Calculated properties

UMoO5 [Pcca]
functional: r2SCAN+U shifted to the HSE06 gap
static refractive index n(0): 2.34
electronic part of the relative permittivity (εel): 5.46
index of refraction n for 589 nm light: 2.66
optical anisotropy Δn in the long-wavelength limit: 0.079
optical birefringence at 589 nm: 0.270
direct absorption onset at α = 1 μm⁻¹: 2.15 eV

MgV4O8 [Pm]
functional: r2SCAN+U shifted to the HSE06 gap
static refractive index n(0): 2.58
electronic part of the relative permittivity (εel): 6.64
index of refraction n for 589 nm light: 2.99
optical anisotropy Δn in the long-wavelength limit: 0.549
optical birefringence at 589 nm: 1.111
direct absorption onset at α = 1 μm⁻¹: 1.48 eV

SrZn2WN4 [I-42m]
functional: r2SCAN shifted to the HSE06 gap
static refractive index n(0): 2.49
electronic part of the relative permittivity (εel): 6.20
index of refraction n for 589 nm light: 2.62
optical anisotropy Δn in the long-wavelength limit: 0.012
optical birefringence at 589 nm: 0.044
Abbe number Vd: 14

KScS4 [P4/nbm, tetragonal]
functional: r2SCAN shifted to the HSE06 gap
static refractive index n(0): 2.47
electronic part of the relative permittivity (εel): 6.12
index of refraction n for 589 nm light: 2.66
optical anisotropy Δn in the long-wavelength limit: 0.444
optical birefringence at 589 nm: 0.558
direct absorption onset at α = 1 μm⁻¹: 2.83 eV

chloryl fluoride [Cc, monoclinic]
functional: r2SCAN+rVV10 shifted to the HSE06 gap
static refractive index n(0): 1.64
electronic part of the relative permittivity (εel): 2.70
index of refraction n for 589 nm light: 1.67
optical anisotropy Δn in the long-wavelength limit: 0.308
optical birefringence at 589 nm: 0.330
Abbe number Vd: 35

KLi2BiCl6 [R-3, rhombohedral]
functional: r2SCAN shifted to the HSE06 gap + SOC
static refractive index n(0): 1.81
electronic part of the relative permittivity (εel): 3.27
index of refraction n for 589 nm light: 1.87
optical anisotropy Δn in the long-wavelength limit: 0.056
optical birefringence at 589 nm: 0.064
Abbe number Vd: 16

C13H12N2O3 [P-1]
functional: r2SCAN+rVV10 shifted to the HSE06 gap
static refractive index n(0): 1.77
electronic part of the relative permittivity (εel): 3.14
index of refraction n for 589 nm light: 1.82
optical anisotropy Δn in the long-wavelength limit: 0.237
optical birefringence at 589 nm: 0.266
Abbe number Vd: 25

Ag2CuPdF6 [P21/c]
functional: r2SCAN shifted to the HSE06 gap
static refractive index n(0): 1.83
electronic part of the relative permittivity (εel): 3.37
index of refraction n for 589 nm light: 1.90
optical anisotropy Δn in the long-wavelength limit: 0.036
optical birefringence at 589 nm: 0.044
Abbe number Vd: 14